DFT results

## gas-phase reaction Ga(iPr-amd)3 + H2O → Ga(OH)(iPr-amd)2 + HiPr-amd, iPr-amd: N,N'-diisopropylacetamidinato
transition-state theory on r²SCAN-D4//PBE0-D3(BJ) results
remark: not checked against measurements; the barrier from the reactants' complex may be much higher
log10 of the rate per molecule in s⁻¹ under 100 Pa of the co-reactant (200 °C): -1.4
log10 of the rate per molecule in s⁻¹ under 100 Pa of the co-reactant (300 °C): -0.9
log10 of the rate per molecule in s⁻¹ under 100 Pa of the co-reactant (400 °C): -0.4